Calculated properties

With PET-OMAD-S (machine-learned potential), we obtain for full-Heusler Sr2AuBi a longitudinal speed of sound in a polycrystal of 2.913 km/s, a transverse speed of sound in a polycrystal of 1.650 km/s and an elastic Debye temperature of 175.5 K.
With DFT-LDA, we obtain for trigonal In4P2NSb in No. 156 a lowest optical phonon at the zone centre (negative if imaginary) of 29.68 cm⁻¹.
With GGA-PBEsol, we obtain for rhombohedral CdTl4Sb4Te in No. 160 a lowest optical phonon at the zone centre (negative if imaginary) of 17.30 cm⁻¹.
Calculations on SnGe2Si3N8 in R-3m with GGA-PBEsol yield a volume of 9.6 Å³/atom.
Calculations on cubic aluminum orthovanadate (AlVO4) in No. 216 (under an applied pressure of 6 GPa) with SCAN+rVV10 yield a volume of 19.9 Å³/atom.
Calculations on orthorhombic Fe2GaB2 in No. 65 with GGA-PBEsol yield a density of states within about 0.2 eV of the Fermi level of 0.480 states/eV per atom, a spin polarisation near the Fermi level of -10.04 %, a shear modulus (Hill average) of 94.76 GPa, a Young's modulus (Hill average) of 249.1 GPa, a largest spin moment on one atom of 1.246 μB and a Poisson's ratio (Hill average) of 0.315.
Calculations on trigonal MgZn5S3Te3 in No. 156 with PET-OMAD-S (machine-learned potential) yield a shear modulus (Hill average) of 23.30 GPa, a Young's modulus (Hill average) of 61.28 GPa, an elastic constant C11 of 87.20 GPa, an elastic constant C12 of 40.60 GPa, an elastic constant C13 of 32.93 GPa and an elastic constant C33 of 110.4 GPa.
Calculations on tetragonal CoPdCu2N in No. 123 (-3% equibiaxial strain in (001)) with AM05 yield a volume of 10.5 Å³/atom.